When F substituting for O (3-fold site) in NiZnGeO4 (space group Cmcm) (12.5% F) is calculated with PBEsol+DMFT (remark: not the ground state), the max. long-lived d moment (PM state) is 1.903 μ_B and the highest instantaneous on-site magnetic moment of the d electrons is 1.930 μ_B.
When a (100)-oriented surface of C4NbTa2Ti (space group No. 119) (d_slab = 4.4 Å) is calculated with HSE (remark: doubtful), the electronic DOS in a window of about ±0.2 eV centered on the Fermi energy is 0.348 states/eV per atom.
When W at the Zr position in NiSi4Ti2Zr (space group No. 6) (1-in-4 replacement) is calculated with TM (remark: doubtful: it includes the strain energy of another functional's geometry), the ΔE_sub is 1.7 eV.
We ran HSE on a (001)-oriented surface of AlMo4S8 (space group No. 119) (d_slab = 4.8 Å) and found that its conduction band minimum below the vacuum level is 4.5 eV.
When a neutral C vacancy in CGa2Ru2Y (space group No. 123) (24-site supercell, all Δμ = 0 relative to the elemental phases) is calculated with HSE (remark: doubtful: it includes the strain energy of another functional's geometry), the E_f is -0.7 eV.
When AgAu2Pd3Sn8 (space group No. 6) is calculated with GGA-PBEsol, the electronic DOS in a window of about ±0.4 eV centered on the Fermi energy is 0.367 states/eV per atom and the mixing enthalpy with respect to R-3m Pd2AuSn4 and R-3m Ag2AuSn4 is 4.256 meV atom⁻¹.
When Au4BiSbSr4 (space group No. 83) is calculated with HSE, the calculated band-gap energy is 0.0 eV.
When a (11-20)-oriented surface of Br6PbRbTl (space group No. 149) (d_slab = 11.3 Å) is calculated with GGA-PBEsol, the conduction band minimum below the vacuum level is 5.1 eV.